| Formula | Symmetry | System | Functional | Distance of chlorine from its nominal lattice position (greatest of 2 distinct values) [angstrom] |
|---|---|---|---|---|
| Ru | P63/mmc | Cl-Cl pair (Cl off-centre on a vacant Ru site), 96-site supercell, 2.75 Å apart, on lattice sites 2.65 Å apart, sharing no host neighbours, each Cl beside 4 Ru | r²SCAN | 0.69 |